Task: estimate the DFT-r2SCAN result for an O atom (bonded to 3 In and 1 Zn at 1.91 to 2.27 Å) in amorphous InGaZnO4 (defect-free, quenched sample 4) (remark: such values missed their lab check; a learned potential made the glass).
Answer: NQCC C_Q for ¹⁷O 2.39 MHz and EFG asymmetry parameter η 0.42

Task: estimate the DFT-r2SCAN result for an O atom (bonded to 3 Zn; to 4 Zn without the defect; 1.86 Å from the defect) at interstitial H (charge +1; as a hydroxyl; nearest metals Zn at 2.5 Å, Zn at 2.5 Å, Zn at 2.6 Å, Zn at 2.6 Å and Zn at 2.6 Å) in amorphous In-Zn oxide (In:Zn = 1:3) (remark: not checked against measurements; a learned potential made the glass; includes a lasting rearrangement of the glass; without the cell's charged background, about 0.2 eV higher per unit of positive charge; with the core hole its sign may differ).
Answer: initial-state O 1s core-level binding energy shift relative to the O average in the defect-free film -0.44 eV and initial-state O 1s core-level binding energy shift relative to the same atom in the defect-free structure -0.16 eV